Calculated properties

r²SCAN-D4/SMD//B3LYP-D4 with 12 explicit outer waters gives the aqueous complexation reaction [MoO3(C2O4)(H2O)]²⁻ + C2H2O4 = [MoO2(C2O4)2]²⁻ + 2 H2O (ligand, in any protonation state: oxalate) (remark: not checked against measurements, and ωB97M-V/SMD's mean absolute error on binding constants is 1.8 log units) a decimal logarithm of the equilibrium constant K at 25 °C of 0.6. LC-ωPBE-D3(BJ)/SMD//B3LYP-D4 with no outer waters predicts that the reaction [Sn(OH)6]²⁻ + H4SiO4 ⇌ [Sn(H3SiO4)(OH)5]²⁻ + H2O in aqueous solution (ligand, in any protonation state: silicate) (remark: not checked against measurements, and ωB97M-V/SMD's mean absolute error on binding constants is 8.1 log units) has a decimal logarithm of the equilibrium constant K at 25 °C of 6.3. r²SCAN-D4/SMD//B3LYP-D4 with no outer waters predicts that the complexation of aqueous NbO(OH)3(H2O)2 by C5H8O2 to form NbO(C5H7O2)(OH)2(H2O) plus 2 H2O (ligand, in any protonation state: acetylacetonate) (remark: not checked against measurements, and ωB97M-V/SMD's mean absolute error on binding constants is 8.1 log units) has a decimal logarithm of the equilibrium constant K at 25 °C of 8.7. DLPNO-CCSD(T)/CBS//B3LYP-D4 plus ωB97M-V/SMD solvation with no outer waters and a literature proton hydration energy predicts that the aqueous equilibrium [Zr(OH)4(H2O)2] + H2NSO3⁻ + H⁺ ⇌ [Zr(H2NSO3)(OH)3(H2O)3] (ligand, in any protonation state: sulfamate) (remark: not checked against measurements, and ωB97M-V/SMD's mean absolute error on binding constants is 8.1 log units) has a decimal logarithm of the equilibrium constant K at 25 °C of 2.6. r²SCAN-D4/SMD//B3LYP-D4 with 12 explicit outer waters predicts that the complexation reaction [As(OH)3] + C3H4O4 ⇌ [As(C3H3O4)(OH)2] + H2O in aqueous medium (ligand, in any protonation state: malonate) (remark: not checked against measurements, and ωB97M-V/SMD's mean absolute error on binding constants is 1.8 log units; a structure keeps a stray imaginary mode) has a decimal logarithm of the equilibrium constant K at 25 °C of -2.7. LC-ωPBE-D3(BJ)/SMD//B3LYP-D4 with no outer waters predicts that the aqueous equilibrium [Si(H2SiO4)(OH)3]⁻ + H4SiO4 ⇌ [Si(H2SiO4)(H3SiO4)(OH)2]⁻ + H2O (ligand, in any protonation state: silicate) (remark: not checked against measurements, and ωB97M-V/SMD's mean absolute error on binding constants is 8.1 log units) has a decimal logarithm of the equilibrium constant K at 25 °C of 5.0. ωB97M-V/SMD//B3LYP-D4 with 12 explicit outer waters plus a DLPNO-CCSD(T) correction found without them predicts that the solution-phase exchange [TeO(HO2)(OH)4]⁻ + H2O2 ⇄ [TeO(HO2)2(OH)3]⁻ + H2O (solvent: water) (ligand, in any protonation state: peroxide) (remark: not checked against measurements, and ωB97M-V/SMD's mean absolute error on binding constants is 1.8 log units) has a decimal logarithm of the equilibrium constant K at 25 °C of 2.0. PBE0-D3(BJ)/SMD//B3LYP-D4 with no outer waters gives the aqueous-phase association [Sb(OH)3] + H4SiO4 ⇌ [Sb(H3SiO4)(OH)2(H2O)] (ligand, in any protonation state: silicate) (remark: not checked against measurements, and ωB97M-V/SMD's mean absolute error on binding constants is 8.1 log units) a decimal logarithm of the equilibrium constant K at 25 °C of -1.5. ωB97M-V/C-PCM//B3LYP-D4 with no outer waters predicts that the complexation reaction [RuO(HO2)(O2)(OH)(H2O)] + H2O2 ⇌ [RuO(HO2)2(O2)(H2O)] + H2O in aqueous medium (ligand, in any protonation state: peroxide) (remark: not checked against measurements, and ωB97M-V/SMD's mean absolute error on binding constants is 8.1 log units; a ligand is largely a radical, so the oxidation state is only formal) has a decimal logarithm of the equilibrium constant K at 25 °C of 0.9. ωB97M-V/SMD//B3LYP-D4 with 12 explicit outer waters predicts that the aqueous-phase association [Ge(OH)4] + HF ⇌ [GeF(OH)3(H2O)] (remark: not checked against measurements, and ωB97M-V/SMD's mean absolute error on binding constants is 1.8 log units) has a decimal logarithm of the equilibrium constant K at 25 °C of 3.4 and a ΔG°_rxn(25 °C) of -19.2 kJ mol⁻¹. r²SCAN-D4/SMD//B3LYP-D4 with no outer waters gives the solution-phase exchange [Ge(OH)5]⁻ + C2H5NO2 ⇄ [Ge(C2H4NO2)(OH)4]⁻ + H2O (solvent: water) (ligand, in any protonation state: glycinate) (remark: not checked against measurements, and ωB97M-V/SMD's mean absolute error on binding constants is 8.1 log units) a decimal logarithm of the equilibrium constant K at 25 °C of 3.4. r²SCAN-D4/SMD//B3LYP-D4 with no outer waters predicts that complex formation in water (C6H6O + [MoO4]²⁻ → [MoO3(C6H5O)(OH)]²⁻) (ligand, in any protonation state: phenolate) (remark: not checked against measurements, and ωB97M-V/SMD's mean absolute error on binding constants is 8.1 log units) has a decimal logarithm of the equilibrium constant K at 25 °C of -9.6. ωB97M-V/SMD//B3LYP-D4 with 12 explicit outer waters gives the complexation of aqueous NbO(OH)3(H2O)2 by C6H6O2 to form NbO(C6H5O2)(OH)2(H2O) plus 2 H2O (ligand, in any protonation state: catecholate) (remark: not checked against measurements, and ωB97M-V/SMD's mean absolute error on binding constants is 1.8 log units) a decimal logarithm of the equilibrium constant K at 25 °C of 4.3 and a ΔG°_rxn(25 °C) of -24.8 kJ mol⁻¹. DLPNO-CCSD(T)/CBS//B3LYP-D4 plus ωB97M-V/SMD solvation with no outer waters predicts that the complexation of aqueous Hf(OH)4(H2O)2 by C3H7NO2 to form Hf(C3H6NO2)(OH)3(H2O) plus 2 H2O (ligand, in any protonation state: L-alaninate) (remark: not checked against measurements, and ωB97M-V/SMD's mean absolute error on binding constants is 8.1 log units) has a decimal logarithm of the equilibrium constant K at 25 °C of 7.5. PBE0-D3(BJ)/SMD//B3LYP-D4 with no outer waters predicts that the aqueous equilibrium [Hf(OH)4(H2O)2] + C2H2O4 ⇌ [Hf(C2O4)(OH)2(H2O)3] + H2O (ligand, in any protonation state: oxalate) (remark: not checked against measurements, and ωB97M-V/SMD's mean absolute error on binding constants is 8.1 log units) has a decimal logarithm of the equilibrium constant K at 25 °C of 14.5. DLPNO-CCSD(T)/CBS//B3LYP-D4 plus ωB97M-V/SMD solvation with no outer waters gives the aqueous complexation reaction [Hf(OH)6]²⁻ + C6H6O2 = [Hf(C6H4O2)(OH)4]²⁻ + 2 H2O (ligand, in any protonation state: catecholate) (remark: not checked against measurements, and ωB97M-V/SMD's mean absolute error on binding constants is 8.1 log units) a decimal logarithm of the equilibrium constant K at 25 °C of 12.8.